ZnMnTe2 [R3m] / HSE06+D3 / largest atomic moment: 4.43 μB / magnetisation: 0.00 T / lead of parallel spins over the best other order: -54 meV per magnetic atom
InGa$_2$S$_4$ [P1, no. 1] / r²SCAN+rVV10 / shear modulus: 18 GPa / Young's modulus: 46 GPa